Simulation summary

Within N12, AgAsO₄Sr in Cmcm is found to have a calculated lowest direct bandgap of 2.599 eV.
BaS₂Se₂Tl₂ in Cccm was studied in HSE06, where its calculated lowest direct bandgap equals 2.156 eV.
AuRbS in Cmcm (lattice parameters set to CsAuS values) was studied in LDA, where its calculated lowest direct bandgap equals 1.900 eV.
Within HSE06, TaNbSb2O10 in Amm2 is found to have a calculated lowest direct bandgap of 4.996 eV, a Hill-averaged shear modulus GH of 32.57 GPa, a Hill-averaged Young's modulus of 86.88 GPa, a ν_VRH of 0.334, a polycrystalline longitudinal sound velocity of 5.227 km s⁻¹ and a transverse wave speed cT in a polycrystalline solid of 2.611 km s⁻¹.
In experiments on unstrained Ge2In2O7 (C2/m), the band gap is 4.43 eV. Within LDA, thortveitite-type Ge₂In₂O₇ (biaxially strained by +1% in the (001) plane) is found to have a calculated lowest direct bandgap of 1.911 eV.
As₂HfRh₂Zr in R3m (lattice parameters set to HfZrRh₂Sb₂ values) was studied in GW (G0W0@r²SCAN), where its calculated lowest direct bandgap equals 0.498 eV.
Ag2BiGaTe4 in I-4 was studied in RS-DDH+SOC, where its calculated lowest direct bandgap equals 0.910 eV.
Experiment gives unstrained NbO4Y (C2/c) an optical gap of 4.3 eV (luminescence excitation spectrum). NbO₄Y in I4₁/amd (+3% [100]/[001] shear strain) was studied in HSE06, where its calculated lowest direct bandgap equals 5.647 eV.